First-principles data

formula, space group, experiment, method, result
Ti3TlC, Pm-3m, -, DFT-HSE06, ν_VRH 0.266; longitudinal sound velocity v_l (polycrystalline) 6.031 km s⁻¹; isotropic aggregate V_S 3.408 km s⁻¹; Debye temperature derived from elastic moduli 457.3 K
Si4Sn3Ge, "P-43m, No. 215", -, DFT-PBEsol, ν_VRH 0.241; H_V (empirical estimate) 6.151 GPa
Ca6HfO8, "Fm-3m, No. 225", -, DFT-PBEsol, ν_VRH 0.225; longitudinal sound velocity v_l (polycrystalline) 6.953 km s⁻¹; isotropic aggregate V_S 4.140 km s⁻¹; Debye temperature derived from elastic moduli 563.1 K
Ca3ZnN, "Pm-3m, No. 221", -, DFT-PBEsol, ν_VRH 0.219; longitudinal sound velocity v_l (polycrystalline) 5.758 km s⁻¹; isotropic aggregate V_S 3.453 km s⁻¹; Debye temperature derived from elastic moduli 403.1 K
cubic Sr2NiMoO6, -, -, DFT-PBEsol, ν_VRH 0.291; longitudinal sound velocity v_l (polycrystalline) 6.648 km s⁻¹; isotropic aggregate V_S 3.612 km s⁻¹; Debye temperature derived from elastic moduli 525.1 K
fluorite CaF2, -, "Poisson's ratio = 0.283 (fluorite, 298 K, Hill average of single-crystal constants, pulse ultrasonic), longitudinal speed of sound = 6.66 km/s (fluorite, polycrystal), transverse speed of sound = 3.659 km/s (fluorite, 298 K, Hill average of single-crystal constants, pulse ultrasonic), Debye temperature = 470 K (calorimetric, Debye fit near T = 0.3 theta)", DFT-PBEsol, ν_VRH 0.292; longitudinal sound velocity v_l (polycrystalline) 6.645 km s⁻¹; isotropic aggregate V_S 3.601 km s⁻¹; Debye temperature derived from elastic moduli 504.8 K
Lu6In2O, "Fm-3m, No. 225", -, MACE-MPA-0 (machine-learned potential), ν_VRH 0.260; longitudinal sound velocity v_l (polycrystalline) 3.189 km s⁻¹; isotropic aggregate V_S 1.816 km s⁻¹; Debye temperature derived from elastic moduli 209.4 K
Ti2WNi, "Cmmm, No. 65", -, DFT-HSE06, ν_VRH 0.353; longitudinal sound velocity v_l (polycrystalline) 5.218 km s⁻¹; isotropic aggregate V_S 2.484 km s⁻¹; Debye temperature derived from elastic moduli 339.7 K